Simulation summary

HfSbS$_{4}$, P substitutional on S (next to 2 Hf and 1 Sb) in a sheet, substitution level 1/24 by GGA-PBEsol → energy of substitution 2.19 eV
RuSn$_{2}$ (space group I4/mcm), Os substitutional on Ru, substitution level 1/8 by r²SCAN+SOC (remark: doubtful: it includes the strain energy of another functional's geometry) → energy of substitution 0.87 eV
In3NAsSb (space group Imm2), Cd substituting for In (site 1 of 3), 1 in 15 by AM05 (remark: doubtful: it includes the strain energy of another functional's geometry) → energy of substitution -0.12 eV
Ca2SnGeSe4 (space group P2/m), Al substituting for Ge, 1 in 4 by r²SCAN+SOC (remark: doubtful: it includes the strain energy of another functional's geometry) → energy of substitution 0.01 eV
Au$_{3}$Cu (space group Pm-3m), Al substitutional on Cu, substitution level 1/8 by GGA-PBEsol → energy of substitution -0.98 eV
SnGe$_{11}$ (space group Cm), In substitutional on Sn, substitution level 1/4 by optB88-vdW (remark: doubtful: it includes the strain energy of another functional's geometry) → energy of substitution 0.40 eV
HfAs (space group R3m), Ta substitutional on Hf (site 2 of 2), substitution level 1/14 by PET-MAD-S 1.6 (machine-learned potential) → energy of substitution 1.41 eV
rock salt MgSe, Si substitutional on Mg, substitution level 1/27 by LDA (remark: doubtful: it includes the strain energy of another functional's geometry) → energy of substitution 2.75 eV